First-principles data

We ran r²SCAN on tetragonal Al2 S1 Sn1 (I4̄2d) and found that its formation energy is -0.36 eV per atom.
We ran PBEsol on cubic Ag7 Sn1 (Fm3̄m) (+1.5% equibiaxial strain in (111), other strain components zero) (remark: without LO-TO splitting) and found that its highest zone-center phonon frequency is 163 cm⁻¹.